Calculated properties

Crystal & Case & Method & Remark & Bonded Cl–F distance [Å] & Minimum H-to-acceptor distance in H-bonds accepted from nitrogen donors [Å] & Perpendicular height above the outermost heavy atom of the adsorbate-free substrate [Å] \\
\hline
AlN(0001), with NH2 on three in four of the top Al atoms and NH3 on the rest & Cl atom (in ClF, which has no bond to the surface; bonded to F; accepting 2 H bonds from N) of reacted ClF3 (split into ClF2 (with no bond to the surface) and F (on H)), coverage 1.00 per nm² & r²SCAN+rVV10 & the slab has an unscreened polarization field; other products may be lower & 1.75 & 2.34 & 2.5 \\